Calculated properties

* KH4ClF4 (space group I-42m), gap: G0W0: the Bethe-Salpeter equation (on r²SCAN's bands, from G0W0's gap) computed E_opt (lowest bright exciton, QP gap from G0W0) 8.52 eV
* KTaB2O6 (space group R-3), gap: G0W0: the Bethe-Salpeter equation (on r²SCAN's bands, from G0W0's gap) computed E_opt (lowest bright exciton, QP gap from G0W0) 5.45 eV
* K2Si2O5 (space group P6_3), gap: G0W0: the Bethe-Salpeter equation (on r²SCAN's bands, from G0W0's gap) computed E_opt (lowest bright exciton, QP gap from G0W0) 6.57 eV
* In2(BF4)F (space group P-1), gap: G0W0: the Bethe-Salpeter equation (on r²SCAN's bands, from G0W0's gap) computed E_opt (lowest bright exciton, QP gap from G0W0) 4.27 eV
* LiInSiO4 (space group Pnma): the Bethe-Salpeter equation (on r²SCAN's bands, from G0W0's gap) computed E_opt (lowest bright exciton, QP gap from G0W0) 6.04 eV
* ZnS2O4 (space group C2/c), gap: G0W0: the Bethe-Salpeter equation (on r²SCAN's bands, from G0W0's gap) computed E_opt (lowest bright exciton, QP gap from G0W0) 3.16 eV
* Lu3SbO6 (space group R3), gap: G0W0: the Bethe-Salpeter equation (on r²SCAN's bands, from G0W0's gap) computed E_opt (lowest bright exciton, QP gap from G0W0) 3.89 eV
* CaZrB2O6 (space group R-3c), gap: G0W0: the Bethe-Salpeter equation (on r²SCAN's bands, from G0W0's gap) computed E_opt (lowest bright exciton, QP gap from G0W0) 6.19 eV
* LiAsF6 (space group R-3), gap: G0W0: the Bethe-Salpeter equation (on r²SCAN's bands, from G0W0's gap) computed E_opt (lowest bright exciton, QP gap from G0W0) 8.92 eV
* VK3O4 (space group I-43m), gap: G0W0: the Bethe-Salpeter equation (on r²SCAN's bands, from G0W0's gap) computed E_opt (lowest bright exciton, QP gap from G0W0) 4.35 eV
* arsenolite (As4O6), gap: G0W0: the Bethe-Salpeter equation (on r²SCAN's bands, from G0W0's gap) computed E_opt (lowest bright exciton, QP gap from G0W0) 5.52 eV
* NbKO2F2 (space group Cmc2_1), gap: G0W0: the Bethe-Salpeter equation (on r²SCAN's bands, from G0W0's gap) computed E_opt (lowest bright exciton, QP gap from G0W0) 4.08 eV
* Sn2BO3Br (space group P321), gap: G0W0: the Bethe-Salpeter equation (on r²SCAN's bands, from G0W0's gap) computed E_opt (lowest bright exciton, QP gap from G0W0) 3.89 eV
* scheelite-type HfGeO4, gap: G0W0: the Bethe-Salpeter equation (on r²SCAN's bands, from G0W0's gap) computed E_opt (lowest bright exciton, QP gap from G0W0) 6.43 eV
* Ga2CaAs2O7 (space group R32): the Bethe-Salpeter equation (on r²SCAN's bands, from G0W0's gap) computed E_opt (lowest bright exciton, QP gap from G0W0) 5.48 eV
* CdB21N21 (space group P-6), gap: G0W0: the Bethe-Salpeter equation (on r²SCAN's bands, from G0W0's gap) computed E_opt (lowest bright exciton, QP gap from G0W0) 4.91 eV
* wurtzite LiCl, gap: G0W0: the Bethe-Salpeter equation (on r²SCAN's bands, from G0W0's gap) computed E_opt (lowest bright exciton, QP gap from G0W0) 8.13 eV
* rock-salt KCl: the Bethe-Salpeter equation (on r²SCAN's bands, from G0W0's gap) computed E_opt (lowest bright exciton, QP gap from G0W0) 7.41 eV
* RbSbBF7 (space group P2_13), gap: G0W0: the Bethe-Salpeter equation (on r²SCAN's bands, from G0W0's gap) computed E_opt (lowest bright exciton, QP gap from G0W0) 7.73 eV
* K2Sb2B2O7 (space group P-3m1), gap: G0W0: the Bethe-Salpeter equation (on r²SCAN's bands, from G0W0's gap) computed E_opt (lowest bright exciton, QP gap from G0W0) 4.42 eV
* NaLiO2 (space group P63/mmc), gap: G0W0: the Bethe-Salpeter equation (on r²SCAN's bands, from G0W0's gap) computed E_opt (lowest bright exciton, QP gap from G0W0) 3.60 eV
* Ba2P2TeO9 (space group P-1): the Bethe-Salpeter equation (on r²SCAN's bands, from G0W0's gap) computed E_opt (lowest bright exciton, QP gap from G0W0) 5.44 eV
* MoZnO4 (space group P2/c), gap: G0W0: the Bethe-Salpeter equation (on r²SCAN's bands, from G0W0's gap) computed E_opt (lowest bright exciton, QP gap from G0W0) 3.22 eV
* Al4BaO7 (space group P-31c), gap: G0W0: the Bethe-Salpeter equation (on r²SCAN's bands, from G0W0's gap) computed E_opt (lowest bright exciton, QP gap from G0W0) 7.09 eV